{"formula": "GaBi", "sg": "P4/nmm", "case": "Cd atom occupying a Ga lattice site, with 25% cadmium", "xc": "PBEsol", "density of states within about 0.4 eV of the Fermi level [states/eV per atom]": 0.467}